Simulation summary

[r2SCAN with HSE06 band edges] rhombohedral B4C, N_C center, growth environment most conducive to this defect, lattice site 6c (0, 0, 0.11): formation energy with the Fermi level at midgap = 2.73 eV
[r2SCAN] orthorhombic Pd3Nb2S8 in Pbam, (010) surface plane, S-terminated, with Pd and S beneath: out-of-plane displacement of outer sulfur atoms (positive away from the slab centre) = -0.01 Å
[r2SCAN with HSE06 band edges] hexagonal Ga2CaP2 in P6_3/mmc, C_P center: acceptor level (-1/0) above E_v = 0.01 eV, acceptor level (-1/0) below E_c = 0.75 eV
[r2SCAN on a learned potential's paths] rhombohedral CuNi8Ca3 in R-3m, Ni_i migration, path: the easiest: E_mig = 0.52 eV
[r2SCAN] Ba6SnNb4O18 in R-3m, (10-14) surface, ending in BaO over Ba: E − E_VBM of occupied surface states = 0.50 eV, direction-averaged surface stress (tensile positive) = 1.0 N/m
[r2SCAN] tetragonal ZnRuY2 in P4/mmm, (100) surface plane, terminated by a half-occupied layer of Y, with RuZn beneath: direction-averaged surface stress (tensile positive) = 0.3 N/m
[r2SCAN] rhombohedral Ir3MgSi7 in R-3c, (0001) surface plane, terminated by a half-occupied layer of Mg, with 3 Si beneath: direction-averaged surface stress (tensile positive) = 0.4 N/m
[HSE06] tetragonal Ga2BiS4 in P4/nnc, (110) surface plane, terminated by a half-occupied layer of Bi, with S beneath, from the bulk band edges: electron affinity = 2.62 eV
[r2SCAN] monoclinic TaLi3O4 in P2/c, (100) surface plane, terminated by a half-occupied layer of Li, with 2 O beneath: average surface energy of the two slab faces = 0.74 J/m², directionally averaged mean tensile surface stress f = 0.4 N/m
[HSE06] tetragonal InZn2AgS4 in I-42m, (110) surface plane, AgInS2-terminated, with Zn2S2 beneath, from the bulk band edges: electron affinity = 4.18 eV
[HSE06] 4H-SiC, F_C–P_Si pair: M_tot (q = +3) = 1 Bohr magnetons, M_tot (q = +2) = 0 Bohr magnetons, M_tot (q = +1) = 1 Bohr magnetons, M_tot (q = 0) = 0 Bohr magnetons
[r2SCAN+U] tetragonal VBaSi2O7 in I4/m: distance to the convex hull = 10 meV per atom, crystal density = 4.14 g cm⁻³; vs measured: VBaSi2O7 (suzukiite): density = 4 g/cm³
[HSE06] Cu2SiSe0.75S2.25 in Cc, substitutionally disordered alloy: calculated band gap = 2.13 eV
[r2SCAN with HSE06 band edges] tetragonal ZnMg2N2 in I4/mmm, V_Mg center: transition level (+3/+4) above E_v = 0.25 eV, transition level (+3/+4) below E_c = 1.08 eV, triple donor level (+2/+3) above E_v = 0.33 eV, triple donor level (+2/+3) below E_c = 1.00 eV, double donor level (+1/+2) above E_v = 0.44 eV, double donor level (+1/+2) below E_c = 0.89 eV
[r2SCAN] orthorhombic Al4Bi2O9 in Pbam: calculated minimum direct band gap with spin-orbit coupling = 3.13 eV
[r2SCAN] cubic In3Mg in Pm-3m, (110) surface plane, terminated by a half-occupied layer of In, with MgIn beneath: work function φ = 3.90 eV
[r2SCAN] LaNiGa2 in Cmmm, Ga and Ni on each other's sites, charge: 0: formation energy of a close antisite pair = 0.92 eV
[HSE06] tetragonal SnZn2Se4 in I-42m, (100) surface plane, terminated by 2 Se, with Zn2Sn beneath, from the bulk band edges: electron affinity = 4.70 eV
[r2SCAN] orthorhombic TiBi2O5 in Cmc2_1, (110) surface plane, Bi-terminated, with O beneath, from the bulk band edges: ionization potential = 5.77 eV
[r2SCAN with HSE06 band edges] rhombohedral Ga4CdP4S in R3m, V_S center, Δμ at the growth limit of lowest defect ΔH_f (remark: further charges may be stable): defect formation energy ΔH_D,q (q = +2, E_F = E_V) = 0.51 eV, defect formation energy ΔH_D,q (q = 0, E_F = E_V) = 0.79 eV, defect formation energy ΔH_D,q (q = -1, E_F = E_V) = 2.25 eV, defect formation energy ΔH_D,q (q = -2, E_F = E_V) = 4.16 eV
[r2SCAN+rVV10 with HSE06 band edges] monoclinic RbSb2 in C2/m, V_Sb center, most favourable growth environment for this defect, position 4i, (x, y, z) = (0.43, 0, 0.18): defect formation energy ΔH_D,q (q = 0, E_F = E_V) = 0.96 eV, defect formation energy ΔH_D,q (q = -1, E_F = E_V) = 1.04 eV
[r2SCAN+rVV10] monoclinic CuSbSe2 in Pm: interlayer spacing in the crystal = 3.70 Å, minimum interatomic separation between neighbouring layers = 3.23 Å
[r2SCAN] PtSnO4 in I41md, (100) surface, ending in O over PtSnO2: direction-averaged surface stress (tensile positive) = 1.5 N/m
[r2SCAN with HSE06 band edges] trigonal ScCuS2 in P3m1, Sc_i center (remark: further charges may be stable): no. of unpaired electrons for defect charge +3 = 0.00, no. of unpaired electrons for defect charge +2 = 1, no. of unpaired electrons for defect charge +1 = 0.00
[r2SCAN] C54 TiGe2, Sn as a dilute alloying solute (remark: it replaces Ge; with a chemical potential of 0.0 eV for the replaced atom): heat of solution with respect to the pure elemental solute = 0.64 eV
[r2SCAN+rVV10] monoclinic C6H6CuN8O4 in P2_1/c, (10-1) surface plane, OH-terminated, with N beneath: calculated surface bandgap E_g = 1.68 eV
[r2SCAN] orthorhombic ZrHfO4 in Cmmm: E_f = -3.72 eV/atom
[r2SCAN+rVV10] cubic LuRbCs2Cl6 in Fm-3m: minimum Lu–Cl interatomic distance = 2.56 Å, minimum Rb–Cl interatomic distance = 3.04 Å, minimum Cs–Cl interatomic distance = 3.97 Å
[r2SCAN] orthorhombic Ga in Cmce, (100) surface plane, Ga-terminated, with Ga beneath: out-of-plane displacement of outer gallium atoms (positive away from the slab centre) = -0.03 Å
[r2SCAN with HSE06 band edges] hexagonal AgCaP in P-62m, Ca_Ag center, Δμ at the growth limit of lowest defect ΔH_f: defect formation energy ΔH_D,q (q = +1, E_F = E_V) = 0.87 eV, defect formation energy ΔH_D,q (q = 0, E_F = E_V) = 1.02 eV
[r2SCAN+rVV10 with HSE06 band edges] tetragonal CaSrSe2 in P4/nmm, V_Sr center, Δμ at the growth limit of lowest defect ΔH_f: formation energy with the Fermi level at midgap = 1.00 eV
[r2SCAN+rVV10] cubic La3PbI3 in I4_132, (110) surface plane, terminated by a half-occupied layer of La2I4, with La3PbI3 beneath: E_surf = 0.54 J/m²